Computed values

monoclinic hafnium oxide, Ba dopant on a Hf site (Ba<sub>Hf</sub>), charge -1, spin 1/2, about C1 symmetry, nucleus: Hf with 7 O at 1.98 to 2.33 Å, 2.28 Å from the atom with the most spin; PBEsol on HSE06 geometries (remark: this charge is never the stable one; the isotropic part lacks core polarization); Hf-177 isotropic HFCC -15.2 MHz; axial part (A∥ − A<sub>iso</sub>)/2 of the ¹⁷⁷Hf hyperfine tensor -0.41 MHz